Within r²SCAN, ThAs (space group No. 225) (face: (1 1 1), rich: As) is found to have a surface energy of the most stable (111) termination in the As-rich limit of 1.33 J/m^2.